Calculations on P-6m2 WN(0001) on Pnma Sr3SiO(010) with r2SCAN+rVV10 (remark: this method failed a lab check: work of separation) yield an ideal work of separation (W_sep) of 3.33 J m⁻².

Calculations on tetragonal LaOF(100) on tetragonal CuInS2(110) with r2SCAN+rVV10 with HSE06 band edges yield a valence band discontinuity ΔE_v (positive if higher in LaOF) of -2.58 eV and a conduction band discontinuity ΔE_c (positive if higher in LaOF) of 2.62 eV.

With r2SCAN+rVV10 with HSE06 band edges, we obtain for CsCl-type HoRh(110) on γ-Mg2GeO4(110) (remark: this method failed a lab check: a barrier's change between two metals on one substrate; 4f levels left out) an n-type Schottky barrier height of 0.883 eV and a p-type Schottky barrier height of 4.37 eV.

Calculations on face-centered cubic Pd(100)/rhombohedral CuRhO2(01-12) with r2SCAN+rVV10 (remark: this method failed a lab check: work of separation) yield an ideal work of separation (W_sep) of 2.34 J m⁻².

With HSE06 + spin-orbit coupling, we obtain for In0.25Al0.0625Ga0.6875As0.1875Sb0.8125/In0.25Al0.0625Ga0.6875Sb on GaSb(001) a conduction band discontinuity ΔE_c (positive if higher in In0.25Al0.0625Ga0.6875Sb) of 0.208 eV, a valence band discontinuity ΔE_v (positive if higher in In0.25Al0.0625Ga0.6875As0.1875Sb0.8125) of -0.136 eV, a calculated energy gap of In0.25Al0.0625Ga0.6875As0.1875Sb0.8125 of 0.413 eV and a calculated energy gap of In0.25Al0.0625Ga0.6875Sb of 0.484 eV.

Calculations on rhombohedral MgB9N(01-15) on tetragonal CuInS2(103) with r2SCAN+rVV10 with HSE06 band edges yield a valence band discontinuity ΔE_v (positive if higher in MgB9N) of 0.442 eV and a conduction band discontinuity ΔE_c (positive if higher in MgB9N) of 1.61 eV.

Calculations on Pa-3 SrN2O6(110) on Fm-3m KF(100), fit 2 with r2SCAN+rVV10 yield an ideal work of separation (W_sep) of 0.339 J m⁻², a shortest nearest-neighbour distance across the interface of 2.33 angstrom and an interface dipole barrier of 1.35 eV.

Calculations on tetragonal CaMoO4(112) on cubic Si(111), coincidence cell 2 with r2SCAN+rVV10 with HSE06 band edges yield a valence band discontinuity ΔE_v (positive if higher in CaMoO4) of -4.07 eV and a conduction band discontinuity ΔE_c (positive if higher in CaMoO4) of -0.363 eV.

Calculations on cubic HoTl(100) on B1 MgO(100) with r2SCAN+rVV10 with HSE06 band edges (remark: this method failed a lab check: a barrier's change between two metals on one substrate; 4f levels left out) yield an n-type Schottky barrier height of 1.47 eV and a p-type Schottky barrier height of 5.22 eV.

Calculations on Mn2Co3Si (P63/mmc) with DFT (r2SCAN) yield a magnetic moment per atom of 2.08 μB per atom.

With r2SCAN+rVV10 with HSE06 band edges, we obtain for Pm-3m BaMoO3(111) on P-3m1 Ho2O2Se(0001) (remark: this method failed a lab check: a barrier's change between two metals on one substrate; 4f levels left out) an n-type Schottky barrier height of 1.20 eV and a p-type Schottky barrier height of 1.76 eV.

With r2SCAN+rVV10, we obtain for rhombohedral Ca2AsI(0001)/cubic Si(100), coincidence cell 4 an ideal work of separation (W_sep) of 0.588 J m⁻², a shortest nearest-neighbour distance across the interface of 2.59 angstrom and an interface dipole barrier of -0.304 eV.

With r2SCAN with HSE06 band edges, we obtain for a TaC contact on AlGaSb2(110) (remark: this method failed a lab check: a barrier's change between two contacts on one III–V crystal; this method failed a lab check: a barrier's change between two nitrides or other such compounds on Si or Ge) an n-type Schottky barrier height of 0.212 eV and a p-type Schottky barrier height of 0.636 eV.

With r2SCAN+rVV10, we obtain for body-centered cubic Na(110)/monoclinic TaAs2(10-1) an ideal work of separation (W_sep) of 1.24 J m⁻², a shortest nearest-neighbour distance across the interface of 2.85 angstrom and a ΔΦ (Na relative to TaAs2) of -2.15 eV.

Calculations on a bilayer with PtSTe on top of BiBrTe with r2SCAN+rVV10 with HSE06 band edges yield a conduction band discontinuity ΔE_c (positive if higher in PtSTe) of 0.721 eV.

With r2SCAN+rVV10, we obtain for tetragonal SrMoO4(001)/tetragonal LaCuOS(001) an ideal work of separation (W_sep) of 0.947 J m⁻², a shortest nearest-neighbour distance across the interface of 2.04 angstrom and an interface dipole barrier of -0.336 eV.

Calculations on RuAl(110) bonded to β-YF3-type YF3(111) with r2SCAN+rVV10 with HSE06 band edges yield an n-type Schottky barrier height of 3.88 eV.

With r2SCAN+rVV10, we obtain for bilayer MgTl2Se4 (remark: this method failed a lab check: work of separation) a work of adhesion (W_ad) of 0.275 J m⁻².

Calculations on face-centered cubic Au(100) on orthorhombic SrZnO2(101), coincidence cell 2 with r2SCAN+rVV10 with HSE06 band edges (remark: this method failed a lab check: a barrier's change between two metals on one substrate) yield an n-type Schottky barrier height of 2.46 eV and a p-type Schottky barrier height of 1.39 eV.

Calculations on P-3m1 Ag2F(01-11) on P4/nmm ZrSiS(001) with r2SCAN+rVV10 yield an ideal work of separation (W_sep) of 0.996 J m⁻², a shortest nearest-neighbour distance across the interface of 2.08 angstrom and a ΔΦ (Ag2F relative to ZrSiS) of -0.104 eV.

With HSE06 + spin-orbit coupling, we obtain for the AlGaN (Al content 43.75%)/AlGaN (Al content 87.5%) interface, pseudomorphic on Al0.25Ga0.75N(10−10) (remark: this method failed a lab check: barrier for holes) a valence band discontinuity ΔE_v (positive if higher in Al0.4375Ga0.5625N) of 0.323 eV.

Calculations on tetragonal VNi3(001)/tetragonal In2S3(001) with r2SCAN+rVV10 yield a shortest nearest-neighbour distance across the interface of 2.20 angstrom and an interface dipole barrier of -0.314 eV.

With r2SCAN+rVV10, we obtain for cubic AlAs(100)/cubic AgCl(100), coincidence cell 2 an ideal work of separation (W_sep) of 1.14 J m⁻², a shortest nearest-neighbour distance across the interface of 2.37 angstrom and an interface dipole barrier of 1.38 eV.

Calculations on M-GdNbO4(110)/cubic Si(111), coincidence cell 3 with r2SCAN+rVV10 yield a shortest nearest-neighbour distance across the interface of 1.70 angstrom.